Simulation summary

With scalar-relativistic r2SCAN, we obtain for the isolated neutral Al–Xe diatomic system (pair energy minus the sum of the isolated-atom energies, lowest state found) (remark: not checked against measurements) an interaction energy (3.25 Å apart) of 0.019 eV and an interaction energy (3.5 Å apart) of -0.021 eV.
With detailed balance with unit sticking on rev-vdW-DF2, we obtain for atomic F adsorbate/Mo(321) system (remark: this method missed its lab check on binding energies) a log10 of the desorption rate constant in s⁻¹ (200 °C) of -46.7, a log10 of the desorption rate constant in s⁻¹ (300 °C) of -36.0 and a log10 of the desorption rate constant in s⁻¹ (400 °C) of -28.5.
Calculations on N on O's site in monoclinic ZrO2 (P21/c) (charge -1, on the O site with 4 Zr at 2.15 to 2.27 Å) with r2SCAN (remark: such values missed their lab check) yield an initial-state O 1s binding-energy shift from the perfect crystal (one atom 3.7 Å from the defect's centre) of -0.19 eV, an initial-state O 1s binding-energy shift from the perfect crystal (one atom 4.0 Å from the defect's centre) of -0.26 eV and an initial-state O 1s binding-energy shift from the perfect crystal (one atom 4.3 Å from the defect's centre) of -0.30 eV.
With rev-vdW-DF2//r2SCAN+rVV10, we obtain for the reaction H* + H* → H2(g) (recombinative desorption) at neighbouring atoms of two dimers in one row (Si-H and Si-H) on hydrogen-passivated silicon (001) 2×1 surface with one As neighbour in the top layer, at the nearest equivalent site not bonded to the reaction site (bare As (no H), cell area 2.36 nm²) (remark: not checked against measurements) a reaction energy (to the separated products) of 2.24 eV, a reaction energy (to the adsorbed products, before desorption) of 2.16 eV and a desorption energy of the gaseous product of 0.08 eV.
With rev-vdW-DF2, we obtain for Al(CH3)3Cl on the mixed aluminum/nickel-terminated NiAl (110) surface (remark: this method missed its lab check) a formation energy (against Al(s), CH4(g), HCl(g) and H2(g)) of 0.30 eV.
With PBEsol, we obtain for antisite disorder in NiSi2 (Fm-3m) (long-range order parameter 0.50, where 1 is ordered and 0 random) (remark: a cell changed shape, which a film might not allow; not fully relaxed) a density of 4.70 g/cm³ and a volume change from the perfect crystal with as many sites (uncertain by 0.5 points or more) of 3.7 %.
Calculations on the homogeneous gas reaction in which Al(CH3)3 and AlH3 swap ligands to yield AlH(CH3)2 and AlH2(CH3) with r2SCAN-D4//ωB97X-D3(BJ) (remark: not checked against measurements) yield a reaction enthalpy at 298 K of -1.2 kJ/mol.
With LDA, we obtain for polar o-phase (Pca21) HfO2 containing uncompensated O vacancies at a site concentration of 3.12% (at zero stress, Hf32O62 supercell without domain walls, tensor axes: 1 long axis, 3 along P (P = 0 in fluorite)) (remark: not checked against measurements) an elastic constant C11 of 420 GPa, an elastic constant C22 of 400 GPa, an elastic constant C33 of 365 GPa, an elastic constant C23 of 131 GPa, an elastic constant C13 of 131 GPa and an elastic constant C12 of 170 GPa.